Compound	Symmetry	System	Functional	Remark	Result
GaPdMg(100) slab	I4mm	slab thickness = 8.1 Å	r2SCAN	-	electronic density of states near the Fermi level (within about 0.2 eV) 0.327 states/eV per atom
Sr2Pt2In	C2/c	-	PBEsol	-	electronic density of states near the Fermi level (within about 0.2 eV) 0.385 states/eV per atom
Zr2Nb2C3	R-3m	(11-20) surface, 4.8 Å film	LDA	-	electronic density of states near the Fermi level (within about 0.2 eV) 0.836 states/eV per atom
AlFeCrW	F-43m	-	PBEsol+SOC	-	electronic density of states near the Fermi level (within about 0.2 eV) 0.939 states/eV per atom; maximum spin magnetic moment on a single atom 0.649 μ_B; largest absolute orbital contribution to an atom's magnetic moment 0.027 μ_B
InIr2O6	P-31m	-	HSE06	doubtful: the cell's symmetry or starting geometry may have kept it from a lower structure	electronic density of states near the Fermi level (within about 0.2 eV) 0.213 states/eV per atom; degree of spin polarisation around EF -100 %; maximum spin magnetic moment on a single atom 0.766 μ_B
CuPtMg4(100) slab	I422	slab thickness = 12.8 Å	HSE12s	doubtful	electronic density of states near the Fermi level (within about 0.2 eV) 0.297 states/eV per atom
AuCo2Sc4	-	slab model of the (0001) surface, roughly 14 angstroms thick, using the ordered phase's crystallographic axes, outermost scandium atoms replaced by titanium	MS1	doubtful: the run may have ended in a false, metastable or unconverged electronic or spin state	electronic density of states near the Fermi level (within about 0.2 eV) 0.714 states/eV per atom; degree of spin polarisation around EF 10.50 %; maximum spin magnetic moment on a single atom 1.575 μ_B
Ir5Pt	P4/mmm	(101) surface, 10.6 Å film	r²SCAN+SOC	-	electronic density of states near the Fermi level (within about 0.2 eV) 1.083 states/eV per atom
Mn	Pm-3n	(111) surface, 4.1 Å film	PBEsol	doubtful	electronic density of states near the Fermi level (within about 0.2 eV) 0.935 states/eV per atom; degree of spin polarisation around EF 44.82 %; maximum spin magnetic moment on a single atom 3.300 μ_B
Ti3Ir2NiInAl2	Amm2	(010) surface, 18.7 Å film	HSE06	-	electronic density of states near the Fermi level (within about 0.2 eV) 0.347 states/eV per atom
MgHfZrZn	P4mm	(110) surface, 10.9 Å film	HISS+SOC	-	electronic density of states near the Fermi level (within about 0.2 eV) 0.644 states/eV per atom
InLa2(001) slab	Pnma	slab thickness = 4.9 Å	BLYP	-	electronic density of states near the Fermi level (within about 0.2 eV) 1.556 states/eV per atom
Bi2Te3-type In2Te3	R-3m	-	LDA	-	electronic density of states near the Fermi level (within about 0.2 eV) 0.335 states/eV per atom
Ru2VMg(110) slab	P4/mmm	slab thickness = 8.4 Å	optB88-vdW	-	electronic density of states near the Fermi level (within about 0.2 eV) 0.860 states/eV per atom
LaNi2SbN	Cmcm	(100) surface, 3.8 Å film	r²SCAN+rVV10	-	electronic density of states near the Fermi level (within about 0.2 eV) 0.556 states/eV per atom
Sc3NiC4	Immm	(100) surface, 6.8 Å film	r²SCAN+rVV10	-	electronic density of states near the Fermi level (within about 0.2 eV) 0.557 states/eV per atom
Ru6ZrSc5(001) slab	Immm	slab thickness = 20.2 Å	LDA	-	electronic density of states near the Fermi level (within about 0.2 eV) 0.812 states/eV per atom
BaMg2Ag2Ga2	R-3m	(11-20) surface, 11.3 Å film	PBEsol	doubtful	electronic density of states near the Fermi level (within about 0.2 eV) 0.591 states/eV per atom
Ni5Pt2	C2/m	-	r2SCAN	-	electronic density of states near the Fermi level (within about 0.2 eV) 1.115 states/eV per atom; degree of spin polarisation around EF -75.39 %; maximum spin magnetic moment on a single atom 0.867 μ_B
Al2CuCo3(110) slab	P4mm	slab thickness = 7.9 Å	r2SCAN	-	electronic density of states near the Fermi level (within about 0.2 eV) 0.656 states/eV per atom; degree of spin polarisation around EF -52.77 %; maximum spin magnetic moment on a single atom 1.836 μ_B
BiLaBa(100) slab	I4/mmm	slab thickness = 7.4 Å	r2SCAN	-	electronic density of states near the Fermi level (within about 0.2 eV) 1.074 states/eV per atom
AlCu5Pt6(010) slab	Cmmm	slab thickness = 11.7 Å	r²SCAN+SOC	-	electronic density of states near the Fermi level (within about 0.2 eV) 0.489 states/eV per atom
Cu2Ni3Co	-	slab model of the (0001) surface, roughly 12 Å in thickness, outermost Ni sites occupied by Pd	PBEsol	-	electronic density of states near the Fermi level (within about 0.2 eV) 0.969 states/eV per atom; degree of spin polarisation around EF -63.38 %; maximum spin magnetic moment on a single atom 1.760 μ_B
IrY3(100) slab	Pnma	slab thickness = 10.7 Å	r2SCAN	-	electronic density of states near the Fermi level (within about 0.2 eV) 1.308 states/eV per atom